rev-vdW-DF2 gives CHCHCHC* → CHCHC* + CH* on Ru(0001) precovered with 11.8 O atoms/nm² (1.02 nm² surface supercell) (remark: this method missed its lab check on clean surfaces' barriers) a transition-state energy relative to the adsorbed reactant of 0.99 eV and a ΔΔE_TS (covered − clean, each vs. gas phase) of 2.56 eV. rev-vdW-DF2 predicts that the reaction Si2H6* → 2 SiH3* on Mo(110) precovered with 10.7 Si per nm² (1.12 nm² cell) (remark: this method missed its lab check on clean surfaces' barriers) has a transition-state energy relative to the adsorbed reactant of 0.69 eV, an ETS − E(separately adsorbed products) of 1.97 eV and an Ea,app (from the gas-phase reactant) of 0.29 eV.